Calculated properties

HISS+SOC predicts that AlInAsSb (space group P3m1) has a theoretical VBM–CBM gap of 0.4 eV.
HISS gives the (100) surface of MgPd2 (space group Pnma) (10.9 Å film) a theoretical VBM–CBM gap of 0.0 eV.
HSE06 gives In4Au3AgNb4 (space group Imm2) a theoretical VBM–CBM gap of 0.0 eV.
PBEsol predicts that CeMg2Si2 (space group P4/mmm) has a theoretical VBM–CBM gap of 0.0 eV.